DFT results

Task: estimate the r2SCAN result for the (11-2) surface of Cs4KSnWO3F9 (Pm).
Answer: surface energy 0.25 J/m²

Q: What does r2SCAN+rVV10 give for MgIn3 (Pm-3m)?
A: The volume is 23.9 Å³ per atom.

Q: What does the study of doping limits (r2SCAN+rVV10, against HSE06's band edges) give for In2Ga4SeS5 (Cc)?
A: The p-type doping limit above the valence-band top is -0.17 eV, the n-type doping limit below the conduction-band bottom is -0.06 eV and the higher doping limit is -0.06 eV.

Q: What does r2SCAN give for the (01-15) surface of La2NiGeO6 (R-3)?
A: The surface energy is 1.35 J/m².

Task: estimate the r2SCAN result for Co18Ge17B (Imm2).
Answer: density 7.99 g/cm³, energy above competing phases 96 meV/atom, cohesive energy 4.37 eV/atom and states at Fermi level 0.31 per eV per atom

Q: What does r2SCAN give for CoGe3 (Cmmm)?
A: The largest atomic moment is 0.79 μB, the magnetisation is 0.00 T, the size of the spin polarisation at Fermi level is 0.00 % and the lead of parallel spins over the best other order is -6.4 meV per magnetic atom.

Q: What does r2SCAN give for Mg5Hf3N2 (P-3m1)?
A: The formation energy is -0.75 eV per atom.

Q: What does r2SCAN give for MgSi16O32 (P2/m)?
A: The shear modulus is 21 GPa and the Young's modulus is 47 GPa.

Q: What does r2SCAN give for SrCaW2O8 (I-4)?
A: The bulk modulus is 78 GPa.

Task: estimate the PBEsol result for rhodium monotelluride (P-3m1).
Answer: computed band gap 0.00 eV

Q: What does HSE06 give for Sr7ZnMn16F48 (P31m)?
A: The formation energy is -3.19 eV per atom.

Q: What does r2SCAN+rVV10 give for Zr2CuSi2PSe (P4/nmm)?
A: The mean surface energy of the equilibrium shape is 0.79 J/m², the share of the equilibrium shape on its main form of face is 68 %, the flatness of the equilibrium shape is 4.67, the elongation of the equilibrium shape is 1, the sphericity of the equilibrium shape is 0.65 and the formation energy of a 5 nm particle is -0.838 eV per atom.